Calculated properties

formula, case, theory, remark, mean energy of the Ti d level in the valence band (above the valence band edge) [eV], bottom of the Ti d level in the valence band (above the valence band edge) [eV], top of the Ti d level in the valence band (above the valence band edge) [eV], filling of the Ti d level in the valence band [%], share on Ti of the Ti d level in the valence band [%]
Si (Fd-3m) substitutionally doped with 1.5×10²¹ cm⁻³ Ti (3.12 at.%), "periodic neutral impurities, r2SCAN lattice of the undoped host, spin-orbit coupling neglected", TASK on r2SCAN geometries, not checked against measurements, -0.63, -1.44, -0.13, 100, 34